Computed values

Task: estimate the PBEsol result for diffusion of titanium-site indium via titanium vacancies in TiN (path: the lowest for long-range travel) (remark: a rival form or path lies close; not checked against measurements).
Answer: activation volume for migration (positive when the barrier increases with pressure) 6.5 Å^3, rate of change of the diffusion barrier with equibiaxial tensile strain in the (001) plane, lowest value over orientations -300 meV/%, strain derivative of the migration barrier for biaxial strain in the (001) plane (tensile positive), maximum over orientations -141 meV/%, lowest (signed) strain coefficient of the migration energy among orientations, under uniaxial tension along [100] -125 meV/% and maximum strain derivative of the migration barrier over orientations, uniaxial stress along [100] (tensile strain positive) 7 meV/%

Task: estimate the r²SCAN result for a vacancy on the oxygen sublattice complexed with a nitrogen substitutional on oxygen in m-HfO2 (charge +3, on the O site with 3 Hf at 2.04 to 2.14 Å).
Answer: q_Bader(Hf) for one atom 1.9 Å from the defect center 2.56 e, q_Bader(O) for one atom 2.2 Å from the defect center -0.93 e, q_Bader(O) for one atom 2.3 Å from the defect center -1.32 e, partial charge q from Bader analysis of one O atom 2.7 Å away from the defect center, the lower in signed value of 2 types there -1.35 e, Bader charge of one O atom 2.7 Å from the defect center (higher value of the 2 types at that distance) -1.29 e and q_Bader(Hf) for one atom 2.8 Å from the defect center 2.63 e

Task: estimate the HSE06 result for interstitial Rh in β-Si3N4 (P63/m) (in its lowest form at each charge) (remark: not checked against measurements).
Answer: relaxation volume in charge state 0 3.0 Å^3

Task: estimate the r2SCAN + Boltzmann transport with a constant mean free path result for Lu5Pt3 (P63/mcm) (r2SCAN structure) (remark: this method missed its lab check; a component's sign depends on the scattering that is assumed; the bands' parts of the mean Hall coefficient nearly cancel, so unequal scattering could change even its sign).
Answer: ordinary Hall coefficient R0 at 295 K in a weak field parallel to a (negative for electron-like carriers) 1.02 ×10⁻¹⁰ m³/C, initial slope dρ_H/dB of the ordinary Hall resistivity at 295 K for B ∥ c (negative if electron-like) -1.10 ×10⁻¹⁰ m³/C and ordinary ⟨RH⟩ (295 K, B → 0, orientation average) 0.313 ×10⁻¹⁰ m³/C

Q: What does r2SCAN+rVV10 on r2SCAN geometries give for copper interstitial in amorphous Y2Si2O7 (charge 0, mean over cells' lowest sites) (remark: not checked against measurements; a learned potential made the glass)?
A: The solution energy relative to bulk Cu is 2.72 eV and the solution energy relative to a free Cu atom is -1.41 eV.

Task: estimate the HSE06 on r2SCAN geometries result for an O atom (bonded to 2 In and 2 Ga; to 2 In and 1 Ga without the defect; 3.14 Å from the defect) at an O vacancy holding one H (charge -1; as H on metal; the missing O was bonded to 2 In, 1 Ga and 1 Zn; nearest metals Ga at 2.1 Å, In at 2.1 Å, Zn at 2.4 Å, In at 2.5 Å and In at 3.6 Å) in non-crystalline In–Ga–Zn oxide with [In]:[Ga]:[Zn] = 3:2:1 (remark: such values missed their lab check; a learned potential made the glass; metals trap two of the electrons, and in HSE06 such forms are almost never as stable as charge +1; includes a lasting rearrangement of the glass).
Answer: oxygen-17 quadrupolar coupling C_Q 3.54 MHz

Task: estimate the LC-ωPBE-D3(BJ)/SMD//B3LYP-D4 result for the wet-etch reaction in which HF in water breaks the Si-Si bond of silicon modeled as a SiH(OH)2-SiH3 cluster (3 further explicit waters, etchant at 1 mol/L, associative path) (remark: this method missed its lab check).
Answer: Gibbs energy of activation at 25 °C taken as the largest increase from the reactants or any preceding minimum 87.6 kJ/mol and log10 of the pseudo-first-order Eyring rate constant per bond in s⁻¹ at 25 °C and 1 mol/L etchant -2.6

Task: estimate the PBEsol ΔSCF on r2SCAN+rVV10 geometries result for a Cl atom (bonded to Mo) of intact adsorbed MoCl5 on uncovered (110) face of molybdenum (coverage 0.89 per nm²) (remark: its lab check passed, but had no case like this; may be in another magnetic state; at best metastable, as a reacted form is lower; a charge-transfer final state, so the main line may lie higher).
Answer: Fermi-referenced Cl 2p3/2 XPS binding energy calibrated to a single measured peak 197.14 eV

Task: estimate the PBEsol on HSE06 geometries result for N on O's site next to interstitial H in alpha-quartz SiO2 (P3221) (charge -1, spin 1/2, about C1 symmetry, nucleus: O with 2 Si at 1.59 to 1.66 Å, 2.58 Å from the atom with the most spin) (remark: this charge is never the stable one).
Answer: isotropic part of the ¹⁷O hyperfine tensor -140 MHz, axial component of the ¹⁷O hyperfine tensor, (A∥ − A_iso)/2 -4.69 MHz, oxygen-17 quadrupole coupling constant (QCC) -5.43 MHz and spin density integrated over the atom's Voronoi cell 0.052 electrons

Task: estimate the r2SCAN+rVV10 result for monoclinic (P21/c) HfO2 with Sr on 6.25% of the cation sites and compensating vacancies on 3.12% of the O sites, with the dopants filling adjacent cation planes in turn, normal to the polar phase's c axis (stress-free, Hf30Sr2O62 cell).
Answer: ⟨Z*⟩ of Sr 2.70 e, ⟨Z*⟩ of Hf 5.07 e and ⟨Z*⟩ of O -2.54 e

Q: What does r2SCAN+rVV10 give for wurtzite Al0.75Sc0.25N alloyed with Zn at 8.33% of the metal sites and O at 8.33% of the non-metal sites (stress-free, one quasi-random Al32Sc12Zn4N44O4 cell, uniform polarization reversal through the layered hexagonal structure)?
A: The c-axis spontaneous polarization, half the polarization change on switching is 113.3 μC/cm2, the mean anion shift relative to the cation sublattice is 1.102 Å and the effective anion charge averaged over the switching path is -2.90 e.

Task: estimate the r²SCAN result for Al on C's site in 4H-SiC (P63mc) (4H polytype, charge +4, Cs symmetry).
Answer: d_min(Al–C) at the defect (96-atom host supercell, 1 k-point) 1.986 Å and total spin magnetic moment 1 μ_B

Q: What does transition-state theory on RPBE give for a single Ni adatom on Ni(110) (remark: the same calculation in r2SCAN+rVV10 missed its lab check on barriers; the prefactor is assumed, and may be tenfold off)?
A: The exchange rate per path with a surface atom at 25 °C is 42000 s⁻¹, the exchange rate per path with a surface atom at 100 °C is 1.5e+06 s⁻¹, the exchange rate per path with a surface atom at 250 °C is 8.3e+07 s⁻¹ and the exchange rate per path with a surface atom at 400 °C is 7.8e+08 s⁻¹.

Task: estimate the rev-vdW-DF2 result for cyclo[C(CH3)CH2CH2CH2CH]* → cyclo[C(CH3)CH2CH2CHCH]* + H* on Pt(111) (remark: not checked against measurements).
Answer: ΔrE for separately adsorbed species -0.26 eV

Q: What does scalar-relativistic LDA give for the V–Kr pair (neutral atoms, isolated) (lowest electronic state found, head-on collision, by centre-of-mass energy) (remark: not checked against measurements)?
A: The distance of closest approach at 1000 eV is 0.557 Å and the distance of closest approach at 3000 eV is 0.3867 Å.

Task: estimate the transition-state theory on r2SCAN+rVV10 result for one Ar atom in amorphous SiBCN with 8% H (modelled as Si28B24N54C8H10) (at one cell's bottleneck, in a ring of 4 Si, 4 B, 2 C and 6 N atoms, centred 1.71 Å from the nearest atom of the undisturbed glass, closest contact Ar to H 2.22 Å) (remark: not checked against measurements; the glass is a bond-switching model; may hold only below about 10^5 Pa; uncertain by an order of magnitude or more; a real film may be far more permeable).
Answer: log₁₀ gas permeability in mol·m/(m²·s·Pa), that cell, dilute limit, 25 °C -38.3

Q: What does rev-vdW-DF2 on r2SCAN+rVV10 geometries give for one HCl molecule in amorphous SiOCN with 11% H (modelled as Si40O40N18C10H14) (remark: not checked against measurements; the glass is a bond-switching model; for the intact gas, which may also react with the glass)?
A: The incorporation energy at the lowest-energy site (relative to the isolated gas species, negative if bound, median of 5 supercells) is -0.56 eV.

Task: estimate the PW6B95-D3(BJ)//ωB97X-D3(BJ) result for an intermediate of the gas-phase ligand exchange AlCl3 + AlH(CH3)2 → AlHCl2 + Al(CH3)2Cl (singlet, with both the old and the new bonds) (remark: not checked against measurements).
Answer: enthalpy minus the summed enthalpies of the isolated reactants, all at 298 K -152.8 kJ/mol

Task: estimate the scalar-relativistic CCSD(T) result for the Ca–Pd pair (neutral atoms, isolated) (lowest electronic state found, relative to the separate atoms) (remark: not checked against measurements).
Answer: interaction potential at an internuclear distance of 0.3 Å 6398.7 eV, interaction potential at an internuclear distance of 0.35 Å 4317.9 eV, interaction potential at an internuclear distance of 0.4 Å 3013.5 eV, interaction potential at an internuclear distance of 0.45 Å 2174.8 eV, interaction potential at an internuclear distance of 0.5 Å 1609.3 eV and interaction potential at an internuclear distance of 0.6 Å 932.6 eV

Task: estimate the PBEsol result for LiCa2Ge3 (Pnnm) (r2SCAN structure, axes c < a < b).
Answer: product of bulk resistivity and electron mean free path for current along a, with constant mean free path 74.5 ×10⁻¹⁶ Ω m², resistivity–mean free path product for transport along b, constant-λ approximation 561 ×10⁻¹⁶ Ω m², (ρ₀λ)_c, constant mean free path 17.7 ×10⁻¹⁶ Ω m² and ρλ (constant λ, from direction-averaged σ) 41.8 ×10⁻¹⁶ Ω m²

Task: estimate the HSE06 result for the fluorine adatom defect on an unsupported β-phase antimonene monolayer (remark: such values missed their lab check).
Answer: (+/0) CTL above the VBM 0.34 eV, (+/0) CTL below the CBM 1.46 eV, (+1/0) transition level referenced to vacuum -4.91 eV, (0/−) CTL above the VBM 0.90 eV, (0/−) CTL below the CBM 0.90 eV and (0/-1) transition level referenced to vacuum -4.34 eV

Task: estimate the rev-vdW-DF2 result for the (110) RhAl surface (Pm-3m) (remark: not checked against measurements).
Answer: electron work function 5.0 eV

Task: estimate the LDA result for halite-type Al0.75Sc0.25N with boron replacing 2.08% of the host cations (stress-free, one quasi-random Al35Sc12BN48 cell) (remark: the same calculation in r2SCAN+rVV10 missed its lab check).
Answer: ΔE relative to wurtzite 68.6 meV per formula unit

Q: What does PBEsol on HSE06 geometries give for a substitutional magnesium impurity in Si (charge +1, spin 3/2, about Td symmetry, nucleus: Si with 4 Si at 2.35 to 2.36 Å, 7.73 Å from the atom with the most spin, mean of 12 alike) (remark: a mean over unlike nuclei or directions)?
A: The spin density integrated over the atom's Voronoi cell is 0.017 electrons.

Task: estimate the RPBE//rev-vdW-DF2 result for the reaction H2* → 2 H* on Rh(111) precovered with 9.9 O per nm² (1.01 nm² cell) (remark: the layer rearranges into a higher form than its reference, and a lower one may exist; the search may have missed a lower arrangement of the layer; getting through the layer probably has a higher barrier; it binds differently on the clean surface).
Answer: ΔΔE_TS (covered − clean, each vs. gas phase) 0.92 eV

Q: What does r²SCAN give for Au on Si's site in ZrSiO4 (I41/amd)?
A: The d_min(Au–O), q = -2 is 1.94 Å, the Au dopant offset from the lattice site at q = -2 is 0.73 Å, the d_min(Au–O), q = -3 is 1.94 Å and the Au dopant offset from the lattice site at q = -3 is 0.91 Å.

Task: estimate the rev-vdW-DF2 result for AlH(CH3)2I* → AlH(CH3)2* + I* on the Al-terminated Al3Ta(110) surface (remark: this method missed its lab check; the barrier may be too low, as DFT didn't follow the whole path).
Answer: forward activation barrier from the adsorbed reactant 0.40 eV

Q: What does harmonic transition-state theory on r2SCAN+rVV10//rev-vdW-DF2 give for dissociation of adsorbed cyclo[C(C(CH2)(CH3))CHCHC(CH3)(O)CHCH] into cyclo[C(C(CH)(CH3))CHCHC(CH3)(O)CHCH]* and H* on Ru(10-11) (remark: the same calculation in rev-vdW-DF2 missed its lab check on barriers)?
A: The log10 of the forward rate coefficient in s⁻¹ at 200 °C is 7.8, the log10 of the forward rate coefficient in s⁻¹ at 300 °C is 8.7, the log10 of the forward rate coefficient in s⁻¹ at 400 °C is 9.3 and the log10 kb (s⁻¹ per site, unit coverages) at 300 °C is 5.0.

Task: estimate the r2SCAN with HSE06 band edges result for a boron interstitial in hexagonal La2O3 (remark: a lower state may be missing; such peaks were too low in GaN).
Answer: emission maximum assuming radiative hole capture by a center of charge -1 2.94 eV

Task: estimate the B2GP-PLYP-D3(BJ)//ωB97X-D3(BJ) result for the gas-phase electron-impact dissociative ionization Mg(CF3)Cl + e⁻ → Cl⁺ + Mg(CF3) + 2e⁻ (remark: not checked against measurements).
Answer: thermochemical threshold at 0 K 17.55 eV

Q: What does PBE0-D3(BJ)//ωB97X-D3(BJ) give for ion-pair production in the gas phase (e + AsO2(OH) → AsO(OH)⁺ + O⁻ + e) (remark: not checked against measurements)?
A: The thermochemical threshold at 0 K is 11.86 eV.

Task: estimate the HSE06 result for interstitial N in β-Ga2O3 (C2/m) (charge +2, spin 1/2, about C1 symmetry, nucleus: Ga with 6 O at 1.91 to 2.17 Å, 3.28 Å from the atom with the most spin) (remark: the isotropic part lacks core polarization).
Answer: gallium-69 hyperfine parameter along the principal axis of weakest coupling 26.0 MHz, gallium-69 hyperfine parameter along the principal axis of second-strongest coupling 26.2 MHz and ⁶⁹Ga principal hyperfine coupling constant (largest in magnitude) 36.2 MHz